First-principles data

DFT (r2SCAN) run on hexagonal Pr(OH)3 finished: Pr RMS displacement per axis at 298 K = 0.080 angstrom, O RMS displacement per axis at 298 K = 0.104 angstrom, H RMS displacement per axis at 298 K = 0.200 angstrom
r2SCAN+rVV10 run on Ga2GeTe (I-42d) finished: Ga RMS displacement per axis at 298 K = 0.109 angstrom, Ge RMS displacement per axis at 298 K = 0.101 angstrom, Te RMS displacement per axis at 298 K = 0.097 angstrom
r2SCAN+U run on Cs2NaVF6 (C2/m) finished: Cs RMS displacement per axis at 298 K = 0.128 angstrom, Na RMS displacement per axis at 298 K = 0.115 angstrom, V RMS displacement per axis at 298 K = 0.095 angstrom, F RMS displacement per axis at 298 K = 0.133 angstrom
DFT (r2SCAN) run on Sr6CaSn(BO3)6 (R-3) finished: Sr RMS displacement per axis at 298 K = 0.089 angstrom, Ca RMS displacement per axis at 298 K = 0.082 angstrom, Sn RMS displacement per axis at 298 K = 0.065 angstrom, B RMS displacement per axis at 298 K = 0.079 angstrom, O RMS displacement per axis at 298 K = 0.095 angstrom
DFT (r2SCAN) run on K5Hf2F13 (C2/m) finished: K RMS displacement per axis at 298 K = 0.130 angstrom, Hf RMS displacement per axis at 298 K = 0.096 angstrom, F RMS displacement per axis at 298 K = 0.140 angstrom
r2SCAN+U run on SrNi2O4 (P21/m) finished: Sr RMS displacement per axis at 298 K = 0.086 angstrom, Ni RMS displacement per axis at 298 K = 0.062 angstrom, O RMS displacement per axis at 298 K = 0.078 angstrom
DFT (r2SCAN) run on LaTaO4 (P2/c) finished: La RMS displacement per axis at 298 K = 0.066 angstrom, Ta RMS displacement per axis at 298 K = 0.060 angstrom, O RMS displacement per axis at 298 K = 0.083 angstrom
DFT (r2SCAN) run on Mg8Rh4B (Fd-3m) finished: Mg RMS displacement per axis at 298 K = 0.104 angstrom, Rh RMS displacement per axis at 298 K = 0.091 angstrom, B RMS displacement per axis at 298 K = 0.102 angstrom
DFT (r2SCAN) run on LiSr2Be(B2O5)(BO3) (P21/c) finished: Li RMS displacement per axis at 298 K = 0.127 angstrom, Sr RMS displacement per axis at 298 K = 0.091 angstrom, Be RMS displacement per axis at 298 K = 0.088 angstrom, B RMS displacement per axis at 298 K = 0.085 angstrom, O RMS displacement per axis at 298 K = 0.103 angstrom
DFT (r2SCAN) run on PrHg (Pm-3m) finished: Pr RMS displacement per axis at 298 K = 0.122 angstrom, Hg RMS displacement per axis at 298 K = 0.145 angstrom
DFT (r2SCAN) run on ZnC4O4·2H2O (C2/c) finished: Zn RMS displacement per axis at 298 K = 0.123 angstrom, H RMS displacement per axis at 298 K = 0.192 angstrom, C RMS displacement per axis at 298 K = 0.129 angstrom, O RMS displacement per axis at 298 K = 0.148 angstrom
r2SCAN+U run on Sr2TaVO6 (I4/m) finished: Sr RMS displacement per axis at 298 K = 0.083 angstrom, Ta RMS displacement per axis at 298 K = 0.052 angstrom, V RMS displacement per axis at 298 K = 0.055 angstrom, O RMS displacement per axis at 298 K = 0.087 angstrom
r2SCAN+rVV10 run on ordered BaSe0.5S0.5 (Pmmn) finished: Ba RMS displacement per axis at 298 K = 0.100 angstrom, Se RMS displacement per axis at 298 K = 0.103 angstrom, S RMS displacement per axis at 298 K = 0.107 angstrom
r2SCAN+rVV10 run on Ba6TeS4 (Cmcm) finished: Ba RMS displacement per axis at 298 K = 0.111 angstrom, Te RMS displacement per axis at 298 K = 0.130 angstrom, S RMS displacement per axis at 298 K = 0.111 angstrom
DFT (r2SCAN) run on SrRh4Si3 (P4/mmm) finished: Sr RMS displacement per axis at 298 K = 0.079 angstrom, Rh RMS displacement per axis at 298 K = 0.067 angstrom, Si RMS displacement per axis at 298 K = 0.076 angstrom
DFT (r2SCAN) run on Sm3MnGaS7 (P63) finished: Sm RMS displacement per axis at 298 K = 0.091 angstrom, Mn RMS displacement per axis at 298 K = 0.100 angstrom, Ga RMS displacement per axis at 298 K = 0.089 angstrom, S RMS displacement per axis at 298 K = 0.090 angstrom
DFT (r2SCAN) run on NASICON-type RbTi2(PO4)3 finished: Rb RMS displacement per axis at 298 K = 0.154 angstrom, Ti RMS displacement per axis at 298 K = 0.065 angstrom, P RMS displacement per axis at 298 K = 0.066 angstrom, O RMS displacement per axis at 298 K = 0.102 angstrom
DFT (r2SCAN) run on Hf3Ni3As4 (I-43d) finished: Hf RMS displacement per axis at 298 K = 0.075 angstrom, Ni RMS displacement per axis at 298 K = 0.069 angstrom, As RMS displacement per axis at 298 K = 0.067 angstrom
DFT (r2SCAN) run on ordered Ga0.5Al0.5N (P3m1) finished: Ga RMS displacement per axis at 298 K = 0.056 angstrom, Al RMS displacement per axis at 298 K = 0.057 angstrom, N RMS displacement per axis at 298 K = 0.060 angstrom
DFT (r2SCAN) run on MoSi2-type Ti2Zn finished: Ti RMS displacement per axis at 298 K = 0.081 angstrom, Zn RMS displacement per axis at 298 K = 0.097 angstrom
r2SCAN+U run on Sr5Mn3O12F (P63/m) finished: Sr RMS displacement per axis at 298 K = 0.095 angstrom, Mn RMS displacement per axis at 298 K = 0.079 angstrom, O RMS displacement per axis at 298 K = 0.117 angstrom, F RMS displacement per axis at 298 K = 0.148 angstrom
r2SCAN+U run on Ba2CrSbO6 (Fm-3m) finished: Ba RMS displacement per axis at 298 K = 0.066 angstrom, Cr RMS displacement per axis at 298 K = 0.056 angstrom, Sb RMS displacement per axis at 298 K = 0.047 angstrom, O RMS displacement per axis at 298 K = 0.078 angstrom
r2SCAN+U run on MgMn2O4 (I41/a) finished: Mg RMS displacement per axis at 298 K = 0.073 angstrom, Mn RMS displacement per axis at 298 K = 0.065 angstrom, O RMS displacement per axis at 298 K = 0.075 angstrom
DFT (r2SCAN) run on MoN2 (P-6m2) finished: Mo RMS displacement per axis at 298 K = 0.038 angstrom, N RMS displacement per axis at 298 K = 0.053 angstrom